rev-vdW-DF2 gives HF adsorbed on δ-Ni2Si(100) (b < a < c setting) with Ni termination (remark: this method missed its lab check on binding energies) a harmonic free energy of adsorption at 10 Pa (200 °C) of 0.68 eV, a harmonic free energy of adsorption at 10 Pa (300 °C) of 0.87 eV and a harmonic free energy of adsorption at 10 Pa (400 °C) of 1.07 eV.
r²SCAN+rVV10//rev-vdW-DF2 gives Ta((CH3)3CN)(N(CH3)2)3 adsorbed on N-terminated ε-TaN(10-11) (remark: the same calculation in rev-vdW-DF2 missed its lab check on binding energies; some starts fell apart, so it may be short-lived) a harmonic free energy of adsorption at 10 Pa (200 °C) of -2.68 eV, a harmonic free energy of adsorption at 10 Pa (300 °C) of -2.30 eV and a harmonic free energy of adsorption at 10 Pa (400 °C) of -1.93 eV.